formula & system & method & remark & result \\
\hline
gaseous CH3I⁻ & doublet, in loosely held pieces, anion of: iodomethane & ωB97X-D3(BJ) & - & shortest C-H distance 1.085 Å; C-I distance 4.182 Å \\
gaseous CHCCHO & - & PBE0-D3(BJ) & - & shortest C-H distance 1.060 Å; longest C-H distance 1.10 Å; shortest C-C distance 1.200 Å; longest C-C distance 1.44 Å; C-O distance 1.20 Å \\
gaseous AcOtBu⁻ & doublet, in loosely held pieces, anion of: tert-butyl acetate & ωB97X-D3(BJ) & the ion is at best metastable & shortest C-H distance 1.101 Å; shortest C-C distance 1.499 Å; shortest C-O distance 1.257 Å \\
gaseous CH3N(CH3)CH2CH2NCH2 & - & PBE0-D3(BJ) & - & shortest C-H distance 1.090 Å; longest C-H distance 1.10 Å; shortest C-N distance 1.260 Å; longest C-N distance 1.45 Å; C-C distance 1.52 Å \\
gaseous OiPr⁺ & singlet, rearranged, cation of: isopropoxyl radical & ωB97X-D3(BJ) & - & shortest C-H distance 1.089 Å; shortest C-C distance 1.473 Å; shortest C-O distance 1.273 Å \\
gaseous PGMEA⁻ & doublet, in loosely held pieces, anion of: 1-methoxy-2-propyl acetate & ωB97X-D3(BJ) & the ion is at best metastable & shortest C-H distance 1.098 Å; shortest C-O distance 1.258 Å; shortest C-C distance 1.491 Å \\
gaseous CH3N(CH3)CH2C(CH3)O & - & PBE0-D3(BJ) & - & shortest C-H distance 1.090 Å; longest C-H distance 1.10 Å; shortest C-C distance 1.500 Å; longest C-C distance 1.52 Å; C-O distance 1.21 Å; shortest C-N distance 1.440 Å \\
gaseous CH3CH2CH2CH2CH3 & - & PBE0-D3(BJ) & - & shortest C-H distance 1.090 Å; longest C-H distance 1.10 Å; C-C distance 1.52 Å \\
gaseous CHCCHCHCHO & - & PBE0-D3(BJ) & - & shortest C-H distance 1.060 Å; longest C-H distance 1.11 Å; shortest C-C distance 1.200 Å; longest C-C distance 1.46 Å; C-O distance 1.21 Å \\
gaseous cyclo[CH(CH2CH3)CH2CH2CH2CH2] & - & PBE0-D3(BJ) & - & shortest C-H distance 1.090 Å; longest C-H distance 1.10 Å; shortest C-C distance 1.520 Å; longest C-C distance 1.54 Å \\
gaseous Htriaz⁺ & doublet, rearranged, cation of: 1,3-diisopropyltriazene & ωB97X-D3(BJ) & the ion is at best metastable & shortest C-H distance 1.099 Å; shortest C-C distance 1.495 Å; shortest C-N distance 1.332 Å; shortest N-N distance 1.297 Å; shortest N-H distance 1.016 Å \\
gaseous cyclo[C(CH3)CH2CH2CH2CH2CH] & - & PBE0-D3(BJ) & - & shortest C-H distance 1.090 Å; longest C-H distance 1.10 Å; shortest C-C distance 1.330 Å; longest C-C distance 1.52 Å \\
gaseous CH3Br⁺ & doublet, cation of: bromomethane & ωB97X-D3(BJ) & - & shortest C-H distance (center to ligand) 1.088 Å; longest C-H distance (center to ligand) 1.101 Å; C-Br distance 1.919 Å; smallest Br-C-H angle 103 degrees; largest Br-C-H angle 108 degrees; smallest H-C-H angle 111 degrees \\
gaseous CH3C(CH2)NCH2 & - & PBE0-D3(BJ) & - & shortest C-H distance 1.080 Å; longest C-H distance 1.10 Å; shortest C-N distance 1.260 Å; longest C-N distance 1.40 Å; shortest C-C distance 1.330 Å; longest C-C distance 1.49 Å \\